Computed values

Within LAK on r2SCAN geometries, an O atom (bonded to 1 In and 2 Zn; to 1 In and 3 Zn without the defect; 3.09 Å from the defect) at an O vacancy (charge +2; the missing O was bonded to 2 In and 2 Zn; nearest metals In at 2.3 Å, In at 2.6 Å, Zn at 2.7 Å, Zn at 3.0 Å and Zn at 3.1 Å) in amorphous mixed oxide of indium, gallium and zinc in the atomic proportions 2:1:3 (remark: such values missed their lab check; a learned potential made the glass) is found to have a quadrupole coupling C_Q of ¹⁷O of 4.84 MHz. Within HSE06 on r2SCAN geometries, an O atom (bonded to 3 In and 1 Zn; 3.02 Å from the defect) at an O vacancy (charge 0; the missing O was bonded to 1 In and 3 Zn; nearest metals Zn at 1.5 Å, In at 1.9 Å, Zn at 2.3 Å, Zn at 2.5 Å and Zn at 3.7 Å) in amorphous In-Ga-Zn oxide (In:Ga:Zn = 2:1:2) (remark: such values missed their lab check; a learned potential made the glass) is found to have a quadrupole coupling C_Q of ¹⁷O of 1.16 MHz. Within HSE06 on r2SCAN geometries, an O atom (bonded to 4 In; 2.86 Å from the defect) at an O vacancy holding one H (charge +1; as H on metal; the missing O was bonded to 3 In and 1 Zn; nearest metals In at 2.3 Å, In at 2.4 Å, In at 2.4 Å, Zn at 2.7 Å and In at 2.9 Å) in a-In-Zn-O (cation ratio In:Zn = 2:1) (remark: such values missed their lab check; a learned potential made the glass; the structure isn't a minimum in HSE06; includes a lasting rearrangement of the glass; the sign means little, as η is near 1) is found to have a quadrupole coupling C_Q of ¹⁷O of -1.58 MHz. Within r2SCAN meta-GGA, an O atom (bonded to 2 In, 1 Ga and 1 Zn; 3.13 Å from the defect) at an O vacancy holding one H (charge +1; as H on metal; the missing O was bonded to 1 In, 2 Ga and 1 Zn; nearest metals Ga at 1.8 Å, In at 2.0 Å, Ga at 2.6 Å, Zn at 3.1 Å and Ga at 3.2 Å) in amorphous In-Ga-Zn oxide (In:Ga:Zn = 3:2:1) (remark: such values missed their lab check; a learned potential made the glass) is found to have a quadrupole coupling C_Q of ¹⁷O of 3.87 MHz and a field-gradient asymmetry η of 0.05. An O atom (bonded to 3 Ga; 3.63 Å from the defect) (the lower in coupling of 2 such) at an O vacancy (charge +2; the missing O was bonded to 3 Ga; nearest metals Ga at 1.7 Å, Ga at 2.1 Å, Ga at 2.8 Å, Ga at 3.1 Å and Ga at 3.6 Å) in amorphous Ga2O3 was studied in HSE06 on r2SCAN geometries (remark: such values missed their lab check; a learned potential made the glass; includes a lasting rearrangement of the glass), where its quadrupole coupling C_Q of ¹⁷O equals 5.65 MHz. An O atom (bonded to 3 In; 2.73 Å from the defect) at an O vacancy holding one H (charge -1; as H on metal; the missing O was bonded to 3 In and 1 Ga; nearest metals Ga at 1.7 Å, In at 1.9 Å, In at 2.4 Å, In at 2.5 Å and In at 3.6 Å) in a-In-Ga-O (cation ratio In:Ga = 3:1) was studied in LAK on r2SCAN geometries (remark: such values missed their lab check; a learned potential made the glass; it may ionize in a larger cell; metals trap two of the electrons, and in HSE06 such forms are almost never as stable as charge +1), where its quadrupole coupling C_Q of ¹⁷O equals 3.67 MHz. Within LAK on r2SCAN geometries, an O atom (bonded to 3 Ga; 3.18 Å from the defect) at interstitial H (charge -1; as H on metal; nearest metals Ga at 1.5 Å, Ga at 2.5 Å, Ga at 3.0 Å, Ga at 3.1 Å and Ga at 3.3 Å) in a-In-Ga-O (cation ratio In:Ga = 1:2) (remark: such values missed their lab check; a learned potential made the glass; usually not the lowest form at this charge) is found to have a quadrupole coupling C_Q of ¹⁷O of 5.32 MHz. An O atom (bonded to 2 Ga and 1 Zn at 1.82 to 1.95 Å) in a-Ga-Zn-O (cation ratio Ga:Zn = 2:1) (defect-free, quenched sample 4) was studied in r2SCAN meta-GGA (remark: such values missed their lab check; a learned potential made the glass), where its quadrupole coupling C_Q of ¹⁷O equals 5.69 MHz and its field-gradient asymmetry η equals 0.38. Within r2SCAN meta-GGA, an O atom (bonded to 3 In and 1 Ga; to 2 In and 1 Ga without the defect; 2.91 Å from the defect) at an O vacancy (charge +2; the missing O was bonded to 4 In; nearest metals In at 2.0 Å, In at 2.2 Å, In at 2.3 Å, In at 2.3 Å and Ga at 3.4 Å) in amorphous mixed oxide of indium, gallium and zinc in the atomic proportions 10:1:1 (remark: such values missed their lab check; a learned potential made the glass) is found to have a quadrupole coupling C_Q of ¹⁷O of -3.80 MHz and a field-gradient asymmetry η of 0.52. Within LAK on r2SCAN geometries, an O atom (bonded to 4 In; 2.52 Å from the defect) at an O vacancy holding one H (charge +1; as H on metal; the missing O was bonded to 3 In; nearest metals In at 1.9 Å, In at 2.0 Å, In at 2.1 Å, Zn at 3.5 Å and In at 3.5 Å) in a-In-Zn-O (cation ratio In:Zn = 5:1) (remark: such values missed their lab check; a learned potential made the glass; the sign means little, as η is near 1) is found to have a quadrupole coupling C_Q of ¹⁷O of -2.11 MHz. Within HSE06 on r2SCAN geometries, an O atom (bonded to 2 In and 2 Zn; 3.98 Å from the defect) at an O vacancy with one H 3.1 Å away (charge -1; as H on metal; the missing O was bonded to 1 In, 2 Ga and 1 Zn; the metals nearest to the vacant site are Zn at 1.6 Å, In at 2.0 Å, Ga at 2.3 Å, In at 3.2 Å and Ga at 3.4 Å) in amorphous InGaZnO4 of low density (5.24 g/cm³) (remark: such values missed their lab check; a learned potential made the glass; it may ionize in a larger cell; metals trap two of the electrons, and in HSE06 such forms are almost never as stable as charge +1) is found to have a quadrupole coupling C_Q of ¹⁷O of 3.24 MHz. Within r2SCAN meta-GGA, an O atom (bonded to 1 Ga and 3 Zn at 1.81 to 2.36 Å) in amorphous mixed oxide of indium, gallium and zinc in the atomic proportions 1:3:6 (defect-free, quenched sample 5) (remark: such values missed their lab check; a learned potential made the glass) is found to have a quadrupole coupling C_Q of ¹⁷O of 4.15 MHz and a field-gradient asymmetry η of 0.45. An O atom (bonded to 1 Ga and 3 Zn; 3.59 Å from the defect) at interstitial H (charge +1; as a hydroxyl; nearest metals Zn at 2.5 Å, Ga at 2.5 Å, Zn at 2.6 Å, Zn at 2.9 Å and Zn at 3.1 Å) in amorphous Ga-Zn oxide (Ga:Zn = 1:2) was studied in r2SCAN meta-GGA (remark: such values missed their lab check; a learned potential made the glass; the sign means little, as η is near 1), where its quadrupole coupling C_Q of ¹⁷O equals 2.87 MHz and its field-gradient asymmetry η equals 1. Within r2SCAN meta-GGA, an O atom (bonded to 2 In and 2 Zn at 1.98 to 2.35 Å) in amorphous In-Ga-Zn oxide (In:Ga:Zn = 5:1:3) (defect-free, quenched sample 5) (remark: such values missed their lab check; a learned potential made the glass) is found to have a quadrupole coupling C_Q of ¹⁷O of 2.88 MHz and a field-gradient asymmetry η of 0.23. Within LAK on r2SCAN geometries, an O atom (bonded to 3 Zn; 3.15 Å from the defect) at an O vacancy (charge 0; the missing O was bonded to 1 Ga and 2 Zn; nearest metals Ga at 1.5 Å, Zn at 1.6 Å, Zn at 1.8 Å, Zn at 2.9 Å and Zn at 3.8 Å) in a-Ga-Zn-O (cation ratio Ga:Zn = 1:1) (remark: such values missed their lab check; a learned potential made the glass) is found to have a quadrupole coupling C_Q of ¹⁷O of 5.01 MHz. An O atom (bonded to 1 In, 1 Ga and 1 Zn at 1.89 to 2.05 Å) in amorphous mixed oxide of indium, gallium and zinc in the atomic proportions 1:2:1 (defect-free, quenched sample 7) was studied in HSE06 on r2SCAN geometries (remark: such values missed their lab check; a learned potential made the glass), where its quadrupole coupling C_Q of ¹⁷O equals 5.21 MHz. Within LAK on r2SCAN geometries, an O atom (bonded to 1 Ga and 3 Zn; 3.96 Å from the defect) at an O vacancy (charge +2; the missing O was bonded to 4 Zn; nearest metals Zn at 2.1 Å, Zn at 2.6 Å, Zn at 2.7 Å, Zn at 2.8 Å and Zn at 3.4 Å) in a-Ga-Zn-O (cation ratio Ga:Zn = 1:5) (remark: such values missed their lab check; a learned potential made the glass) is found to have a quadrupole coupling C_Q of ¹⁷O of 2.41 MHz. An O atom (bonded to 3 In and 1 Zn; to 3 In without the defect; 3.08 Å from the defect) at an O vacancy holding two H (charge +2; as one H on metal and a hydroxyl; the missing O was bonded to 3 In and 1 Zn; nearest metals Zn at 1.7 Å, In at 2.0 Å, In at 2.6 Å, In at 3.0 Å and In at 3.6 Å) in amorphous In-Zn oxide (In:Zn = 1:3) was studied in r2SCAN meta-GGA (remark: such values missed their lab check; a learned potential made the glass), where its quadrupole coupling C_Q of ¹⁷O equals 3.36 MHz and its field-gradient asymmetry η equals 0.30. Within LAK on r2SCAN geometries, an O atom (bonded to 4 In; 2.81 Å from the defect) at interstitial H (charge +1; as a hydroxyl; nearest metals In at 2.5 Å, In at 2.6 Å, Ga at 2.6 Å, In at 3.0 Å and In at 3.3 Å) in a-In-Ga-O (cation ratio In:Ga = 2:1) (remark: such values missed their lab check; a learned potential made the glass) is found to have a quadrupole coupling C_Q of ¹⁷O of 2.11 MHz. Within LAK on r2SCAN geometries, an O atom (bonded to 1 In and 2 Ga; 2.76 Å from the defect) at an O vacancy holding one H (charge +1; as H on metal; the missing O was bonded to 1 In, 2 Ga and 1 Zn; nearest metals Ga at 1.8 Å, In at 2.3 Å, Ga at 2.8 Å, Zn at 2.9 Å and Zn at 3.2 Å) in amorphous mixed oxide of indium, gallium and zinc in the atomic proportions 1:4:1 (remark: such values missed their lab check; a learned potential made the glass) is found to have a quadrupole coupling C_Q of ¹⁷O of -3.31 MHz. Within LAK on r2SCAN geometries, an O atom (bonded to 3 In and 1 Ga; 2.98 Å from the defect) at an O vacancy holding two H (charge 0; as two H on metals; the missing O was bonded to 3 In; nearest metals In at 1.9 Å, In at 2.1 Å, In at 2.3 Å, In at 3.1 Å and Ga at 3.4 Å) in amorphous mixed oxide of indium, gallium and zinc in the atomic proportions 2:1:1 (remark: such values missed their lab check; a learned potential made the glass) is found to have a quadrupole coupling C_Q of ¹⁷O of 1.13 MHz. Within LAK on r2SCAN geometries, an O atom (bonded to 1 In, 1 Ga and 1 Zn; to 1 In, 1 Ga and 2 Zn without the defect; 3.32 Å from the defect) at an O vacancy (charge +2; the missing O was bonded to 3 In; nearest metals In at 2.3 Å, In at 2.5 Å, In at 2.8 Å, In at 3.0 Å and In at 3.1 Å) in amorphous mixed oxide of indium, gallium and zinc in the atomic proportions 4:1:1 (remark: such values missed their lab check; a learned potential made the glass) is found to have a quadrupole coupling C_Q of ¹⁷O of 3.16 MHz. Within r2SCAN meta-GGA, an O atom (bonded to 3 Ga at 1.86 to 2.02 Å) in a-Ga-Zn-O (cation ratio Ga:Zn = 5:1) (defect-free, quenched sample 7) (remark: such values missed their lab check; a learned potential made the glass) is found to have a quadrupole coupling C_Q of ¹⁷O of 6.26 MHz and a field-gradient asymmetry η of 0.28. Within r2SCAN meta-GGA, an O atom (bonded to 2 In and 1 Ga; 3.06 Å from the defect) at an O vacancy (charge +2; the missing O was bonded to 3 Ga; nearest metals Ga at 2.0 Å, Ga at 2.2 Å, Ga at 2.3 Å, Ga at 3.2 Å and In at 3.5 Å) in a-In-Ga-O (cation ratio In:Ga = 1:1) (remark: such values missed their lab check; a learned potential made the glass) is found to have a quadrupole coupling C_Q of ¹⁷O of 4.43 MHz and a field-gradient asymmetry η of 0.57.